DFT results

V2RuCoSi2 (vanadium ruthenium cobalt silicide) [Pmn21], (100) surface, film 5.5 angstroms in thickness by r²SCAN => workfunction 4.72 eV
Au-In compound Au3In [Pmmn], (100) surface, film 9.6 angstroms in thickness by PBE+D3(BJ) => workfunction 4.80 eV
LiAg, (110) film, about 13 Å thick, with Zr for the outermost Li by r²SCAN => workfunction 3.43 eV
SbTiO3 [R3m] by GGA-PBEsol => net magnetic moment μ 0.17 Bohr magnetons per atom
GeBiSb3Se7 [P3m1], neutral Se on the Sb site (Se_Sb) (site 3 of 3), relative to the pure elements, supercell of 36 atoms by rVV10 => formation energy E_f 1.54 eV
Pt4AlTlP3I3 [P3m1] by GGA-PBEsol => E_f -0.29 eV per atom
PtNiGeSi [Pmn21], (100) surface, film 3.5 angstroms in thickness by GGA-PBEsol => mean nearest-neighbour (NN) spacing 2.358 angstrom, height difference between the highest and lowest nuclei in the film 2.906 angstrom, minimum distance between any two atoms 2.318 angstrom
MnS2 (manganese sulfide) [Pa-3], (001) surface, film 10.9 angstroms in thickness by r²SCAN => workfunction 4.63 eV
rutile HfO2 [P42/mnm], (100) surface, film 12.1 angstroms in thickness by SCAN => computed band gap 4.32 eV; vs measured: bulk HfO2 (phase not stated): band gap = 5.8 eV (approximate value)
ordered In0.5Ga0.5AlSb0.5As2.5 [Cm] by GGA-PBEsol => In–neighbour distance averaged over the 4 closest atoms 2.656 angstrom, Sb–neighbour distance averaged over the 4 closest atoms 2.753 angstrom
MgTiB4 (magnesium titanium boride) [P6/mmm] by LDA (remark: without LO-TO splitting) => ω_max(Γ) 907 1/cm
In5AlN6 [P3m1], neutral In vacancy (site 1 of 5), 36-atom cell, from the pure elements by PET-OMat-S (machine-learned potential) => formation energy E_f 5.89 eV
CsMgCl3 (cesium magnesium chloride) [P63/mmc], (10-10) surface, film 6.2 angstroms in thickness by PET-OMat-S (machine-learned potential) => surface energy 0.08 J/m2
Sn4SiCGe4 [Imm2] by GGA-PBEsol => computed band gap 0.00 eV
Zn6S2Se3Te [P3m1], Sb atom occupying a Se lattice site (Sb_Se) (site 1 of 3), substituted fraction x = 1/9 by r2SCAN+D4 => computed energy separation between the highest filled and lowest empty states 0.000 eV
Mn2GaAl2Ge (manganese gallium aluminum germanide) [P4mm] by LDA => DOS near E_F (about ±0.4 eV) 0.445 states/eV per atom, spin polarization P close to the Fermi level -10.60 %, maximum local spin moment 2.224 Bohr magnetons